Simulation summary

compound & functional & remark & result \\
\hline
one adsorbed Bi atom on an Al(110) substrate & r²SCAN+rVV10 & this method missed its lab check on barriers & hopping diffusion barrier in the easiest direction 0.680 eV; hopping diffusion barrier in the second easiest direction 0.707 eV; barrier for exchange with a surface atom 0.727 eV \\
a single Co adatom on one layer of pseudomorphic Ir on Cu(111) & r²SCAN+rVV10 & not checked against measurements; probably depends on the cell's size; the added element's arrangement is assumed & hopping diffusion barrier in the easiest direction 0.268 eV \\
one adsorbed Pb atom on an Au(111) substrate & r²SCAN+rVV10 & this method missed its lab check on barriers & hopping diffusion barrier in the easiest direction 0.100 eV \\
a single Mg adatom on Ti(0001) & r²SCAN+rVV10 & this method missed its lab check on barriers & hopping diffusion barrier in the easiest direction 0.200 eV \\
one adsorbed P atom on an Ir(100) substrate & r²SCAN+rVV10 & this method missed its lab check on barriers & hopping diffusion barrier in the easiest direction 1.272 eV \\
one adsorbed N atom on an Mo(100) substrate & DFT (PBEsol) & the same calculation in r2SCAN+rVV10 missed its lab check on barriers; probably depends on the cell's size & hopping diffusion barrier in the easiest direction 1.202 eV \\
single adsorbed aluminum atom on (111)-oriented platinum strained 1.5% in biaxial tension & DFT (PBEsol) & not checked against measurements & hopping diffusion barrier in the easiest direction 0.257 eV \\
one Na atom adsorbed on clean p(2×2)-reconstructed Si(100) with asymmetric dimers & rev-vdW-DF2 & the same calculation in r2SCAN+rVV10 missed its lab check on barriers; the search for paths was incomplete; probably depends on the cell's size & hopping diffusion barrier in the easiest direction 0.172 eV; hopping diffusion barrier in the second easiest direction 0.172 eV \\